{"formula": "chalcopyrite CuAlSe2", "sg": "I-42d", "xc": "AMSET without the carriers' screening of phonons (r2SCAN's bands fitted to HSE06's, with spin-orbit coupling)", "polar optical phonon (POP) fraction of intrinsic electron scattering at 600 K [%]": 94, "n-type power factor anisotropy at 600 K (AMSET, best-axis peak over worst-axis value at the same doping)": 1.0, "maximum n-type power factor along the best axis at 600 K (AMSET) [μW/(cm K²)]": 6.8, "electrical conductivity at an electron concentration of 10¹⁹ cm⁻³ and 600 K (AMSET) [S/cm]": 219, "electron mobility at n = 10¹⁹ cm⁻³ and 600 K (AMSET) [cm²/(V s)]": 137}
{"formula": "ScSbSe", "sg": "No. 129", "xc": "r2SCAN+rVV10, with independent particles", "Im(ñ) of the film at 193 nm": 1.96, "film n at 193 nm": 1.39}
{"formula": "Mg₂SnGeN₄", "sg": "No. 7", "case": "temperature: 900, bands: hse06, carriers: electrons, doping: 19", "xc": "r2SCAN's bands fitted to HSE06's (with spin-orbit coupling)", "band gap used in the calculation (HSE06 with spin-orbit coupling) [eV]": 3.06}
{"formula": "CuCo₅S₈", "sg": "No. 216", "xc": "revTPSS", "formation enthalpy [eV/atom]": -0.39}